DFT results

With DFT (PBEsol), we obtain for MgScTi$_4$Ni$_6$ (space group #139) (-2.4% uniaxial strain along [110]) a N(E) within ~0.4 eV of E$_F$ of 1.049 states/eV per atom, an E$_{strained}$ − E$_{unstrained}$ of 2.314 meV/atom and a uniaxial stress σ (positive in tension) of -2.184 GPa.
With HSE06 hybrid DFT, we obtain for La$_4$AsP$_2$Se (space group #10) a B$_0$ of 76 GPa.
Calculations on LaCrCl$_2$F$_4$ (space group #139) (+1% biaxial strain in the (001) plane) with HSE06 hybrid DFT yield a maximum site-projected spin moment of 2.588 Bohr magnetons.
Calculations on Y$_3$TiO (space group #221) with r2SCAN meta-GGA yield a mean atomic volume of 22 Å3/atom.
With DFT (PBEsol), we obtain for GeSe2 (space group Fdd2) (+1.2% biaxial strain in the (100) plane) an E$_{strained}$ − E$_{unstrained}$ of 0.475 meV/atom and a mean in-plane normal stress in the tension-positive convention of 0.368 GPa.
With HSE06 hybrid DFT, we obtain for EuLiP (space group #194) a total magnetic moment per atom of 2.3 Bohr magnetons per atom.
Calculations on C$_{12}$H$_{18}$Cd$_2$Cl$_4$N$_6$Te$_2$ (space group #2) with DFT-LDA yield a computed bandgap energy of 1.7 eV.
With r2SCAN+rVV10, we obtain for CaPbTl2Se2Br2 (space group R3m) a mean atomic volume of 32 Å3/atom.
With M06-SX, we obtain for La2As4O8BrCl (space group I4/mmm) (on the lattice of La2Sb4O8BrCl) a computed bandgap energy of 1.2 eV.
Calculations on V7Sn (space group I4/mmm) with HISS yield a mean atomic volume of 14 Å3/atom.
With r2SCAN+D3(BJ), we obtain for InGa$_5$Te$_3$Se$_3$ (space group #8) (+0.5% biaxial strain in the (001) plane) a hole eff. mass (directional harmonic avg.) of 0.432 m₀, an E$_{strained}$ − E$_{unstrained}$ of 0.213 meV/atom and a mean in-plane normal stress in the tension-positive convention of 0.338 GPa.
With rSCAN, we obtain for Mg4HgPbSe4Te2 (space group Cm) a m$_e$* of 0.25 m₀.